Computed values

r2SCAN gives YCo4Ga [F-43m] (-3% uniaxial strain along [001], other dimensions held) a calculated energy gap of 0.0 eV.

PET-MAD-S 1.6 (machine-learned potential) predicts that Ti2MoGa2 intermetallic [#12] has a bulk modulus K of 127 GPa.

HSE12 predicts that NiAs-type AuSn has a DOS near EF (about ±0.2 eV) of 0.302 states/eV per atom and a mean magnitude of the group velocity on the Fermi surface of 12.06 10⁵ m/s.

r2SCAN predicts that Cs2Sb2OTe3 [#1] has a hole eff. mass (directional harmonic avg.) of 0.904 mₑ.